Task: estimate the r2SCAN meta-GGA result for a (110) slab of ThNiSi [I4_1md] (film thickness 4.3 Å).
Answer: mean NN distance 2.394 Å, film thickness t from the outermost nuclear positions 2.825 Å and closest atom–atom distance 2.228 Å

Q: What does r2SCAN meta-GGA give for a neutral Y-on-Mg antisite in MgYSn2 [I-42m] (32-atom cell, from the pure elements)?
A: The ΔE_f is -0.82 eV.

Q: What does HSE06 hybrid DFT give for the (010) surface of NaSO2Br [P21/m] (11.0 Å film)?
A: The electron affinity (EA) is 4.44 eV.

Q: What does r2SCAN meta-GGA give for SrY2S3 [P-3m1]?
A: The DOS near E_F (about ±0.4 eV) is 0.304 states/eV per atom.

Q: What does HSE12+SOC give for the (010) surface of NaLiZnSe2 [C2/m] (8.1 Å film)?
A: The calculated minimum direct band gap is 3.058 eV.

Q: What does DFT (PBEsol) give for AgLiCdSiSeS3 [P1] (remark: doubtful)?
A: The hole effective mass (harmonic mean over directions) is 0.915 m_0.

Q: What does HSE06 hybrid DFT give for PbCd2STe2 [P3m1]?
A: The calculated largest E_g near the Fermi energy is 1.602 eV and the calculated E_gap (HOMO-LUMO) is 1.602 eV.

Q: What does DFT-LDA give for Ca3CrN3 [Cmcm]?
A: The DOS near E_F (about ±0.4 eV) is 0.425 states/eV per atom and the spin polarization ratio near the Fermi energy is 27.28 %.

Q: What does r2SCAN meta-GGA give for the (100) surface of PtZn3 [I4/mmm] (7.5 Å film) (remark: doubtful)?
A: The DOS near E_F (about ±0.2 eV) is 0.238 states/eV per atom.

Task: estimate the DFT (PBEsol) result for TiNi2Sn [Fm-3m].
Answer: DOS near E_F (about ±0.4 eV) 0.663 states/eV per atom

Task: estimate the MACE-MPA-0 (machine-learned potential) result for Ba3Pd2Ge4 [C2/m].
Answer: atomic volume 27.9 A^3/atom

Q: What does r2SCAN meta-GGA give for a (010) slab of Y2Cu2O5 [C2/m] (film thickness 7.8 Å)?
A: The ionization potential (IP) is 4.37 eV.

Task: estimate the MS-B86bl result for a (100) slab of Zr3Ga3Al [C2/m] (film thickness 9.7 Å).
Answer: work function φ 3.61 eV

Q: What does DFT (PBEsol) give for a Gd dopant on a Ru site in B2 ruthenium aluminide (12.5% Gd substitution)?
A: The unit-cell parameter a is 3.046 Å, the mean dopant–neighbour distance over the 8 closest atoms is 2.834 Å and the ΔV/V (per-atom volumes) is 7.251 %.

Q: What does HSE06 hybrid DFT give for the (010) surface of LaPdCuSn2 [P21/m] (8.9 Å film)?
A: The calculated band gap is 0.00 eV.

Q: What does vdW-DF2 give for Au8Al [I4/mmm]?
A: The DOS near E_F (about ±0.4 eV) is 0.340 states/eV per atom.

Task: estimate the DFT (PBEsol) result for Ir substituting for Zr in ZrSiO4 [I41/amd] (1 in 6).
Answer: unit-cell parameter a 6.607 Å, lattice parameter c 5.989 Å, mean dopant–neighbour distance over the 8 closest atoms 2.208 Å and ΔV/V (per-atom volumes) -0.283 %

Q: What does DFT-LDA give for Ag2V3S6Te [P-62m]?
A: The DOS near E_F (about ±0.4 eV) is 0.454 states/eV per atom.

Q: What does evGW0@r²SCAN give for an Ag dopant on an In site in thortveitite-type indium germanate [C2/m] (1 out of 6)?
A: The calculated E_gap (HOMO-LUMO) is 2.171 eV.

Q: What does r2SCAN meta-GGA give for Zr6FeGaSn [P-6]?
A: The E_mix (ref. Zr6FeGa2 and Zr6FeSn2, both P-62m) is -0.479 meV/atom.

Task: estimate the optB86b-vdW+U result for EuMgAl3 [F222].
Answer: DOS near E_F (about ±0.4 eV) 0.293 states/eV per atom, spin polarization ratio near the Fermi energy 3.95 % and largest atomic spin magnetic moment 6.730 μB

Task: estimate the B3PW91 result for SrCaU2O8 [P2/m].
Answer: calculated largest E_g near the Fermi energy 3.926 eV and calculated E_gap (HOMO-LUMO) 3.926 eV

Q: What does MACE-MPA-0 (machine-learned potential) give for Sc2Co3CuAu3 [Cm]?
A: The atomic volume is 15.4 A^3/atom.

Task: estimate the HISS result for Sc20TaGe11 [Amm2].
Answer: DOS near E_F (about ±0.4 eV) 0.433 states/eV per atom